{"formula": "clean (-111) face of ZrO2 in the monoclinic phase", "case": "C atom (in C2H6N; bonded to 3 H and N; C-N 1.44 Å; one of 3 alike) of the adsorbed product of the step Hf(NMe2)3* → Hf(NMe2)2* + NMe2* (earlier: Hf(NMe2)4 dissociates at its bond to NMe2), adsorbed at a surface density of 0.75 × 10¹⁴ per cm²", "xc": "PBEsol ΔSCF on r2SCAN+rVV10 geometries", "remark": "not checked against measurements; the product may have lower forms", "C 1s core-level shift (CLS) vs. C bonded to 3 H and N in gas-phase TDMAH, averaged over 8 such atoms [eV]": -0.68}
{"formula": "(101) face of alpha-cristobalite SiO2 carrying 4.9 hydroxyls per square nanometre as single silanols", "case": "C atom (in C7H11HfO2; bonded to 3 H and C) of the adsorbed product of the step O-Hf(MeCp)2(OMe)* + H2O → O-Hf(MeCp)(OH)(OMe)* + MeCpH (earlier: Hf(MeCp)2Me(OMe) binds at O-H and loses Me as CH4), adsorbed at a surface density of 0.61 × 10¹⁴ per cm²", "xc": "HSE06 ΔSCF on r2SCAN+rVV10 geometries", "remark": "not checked against measurements; the product may have lower forms", "core-level C 1s binding-energy shift (relative to C bonded to 3 H and C in gaseous Hf(MeCp)2Me(OMe)) [eV]": 0.20}